Calculated properties

* tetragonal HfS2 (hafnium disulfide) (space group I41/amd, no. 141): r2SCAN static dielectric constant used in the polaron calculation 39.7
* orthorhombic Zn2AlAsSe2 (space group Imm2, no. 44): r²SCAN+rVV10 static dielectric constant used in the polaron calculation 9.8